First-principles data

Fe7Co5NiPt (Amm2) by optB88-vdW (remark: doubtful: it includes the strain energy of another functional's geometry) -> energy of mixing ΔE_mix (reference states: Fe7Co5Ni2 and Fe7Co5Pt2, both in space group Cmmm) 4.413 meV/atom